Simulation summary

[PBEsol] fcc Ru: near-Fermi-level density of states (DOS, window half-width ≈ 0.2 eV) = 1.050 states/eV per atom, average Fermi velocity = 6.942 10⁵ m/s, isotropic shear modulus μ (Hill approximation) = 204.7 GPa, modulus of elasticity (Hill average) = 512.6 GPa, elastic stiffness coefficient c11 = 523.5 GPa, elastic stiffness coefficient c12 = 255.1 GPa; vs observed: Ru (P63/mmc): shear modulus = 172.6 GPa, Young's modulus = 430 GPa
[PBE] Pb2InTaO6 (P4/mmm): E_form = -1.8 eV per atom